Calculated properties

Q: What does HSE give for Si on Ga's site with added H near the interface of Si3N4 on the polar faces of Al0.25Ga0.75N (Al₀.₂₅Ga₀.₇₅N side of interface 1 with Si₃N₄ (Al₀.₂₅Ga₀.₇₅N(0001), metal polarity), distance 3.2 Å) (remark: one site in one model; shallow levels aren't counted; the passivant doesn't stay bonded at the defect; its depth differs with its charge)?
A: The thermodynamically stable charge state for E_F at the Al₀.₂₅Ga₀.₇₅N valence band maximum is 2 e and the stable charge state for the Fermi level at the Al₀.₂₅Ga₀.₇₅N conduction band minimum is 0.00 e.